With rev-vdW-DF2, we obtain for the reaction TaH(Cp)* → Ta(Cp)* + H* on Si-terminated TaSi2(10-12) a TS Ta···H distance (bond cleavage) of 2.61 Å, a transition-state imaginary-mode wavenumber with immobile slab atoms, sign dropped of 433 cm-1, a net Bader charge of the adsorbate at the transition state of 0.46 e and an E_ZPE(TS) − E_ZPE(IS) of -0.08 eV.